First-principles data

Ag2AuSn (P3m1) by DFT-LDA (remark: doubtful) -> density of states within about 0.2 eV of the Fermi level 0.312 states/eV per atom
ε-W2C, (10-10) in-plane biaxial strain of -1.2% by DFT (PBEsol) -> density of states within about 0.2 eV of the Fermi level 0.552 states/eV per atom, energy relative to the unstrained cell 7.217 meV/atom, mean in-plane stress, positive in tension -7.729 GPa